Ru-substituting Ag at the [001] symmetric tilt Σ5 (310) grain boundary in CsCl-type RuAl, most favorable segregation site, 1 solute per 0.84 nm² | r2SCAN | shortest Ag-Al distance from the solute: 2.41 Å | shortest Ag-Ru distance from the solute: 2.67 Å | Bader charge of the Ag solute: -0.54 e | Hirshfeld magnetic moment of the Ag solute: 0.00 μB | Voronoi volume of the Ag solute: 16.8 Å³
Ag substituting for Cu at the (101)[010] symmetric tilt grain boundary in θ-CuAl2, most stable site, one solute atom per 0.92 nm² | r2SCAN (remark: a lower structure of the clean boundary exists) | shortest Ag-Al distance from the solute: 2.55 Å | shortest Ag-Cu distance from the solute: 2.58 Å | Voronoi volume of the Ag solute: 14.2 Å³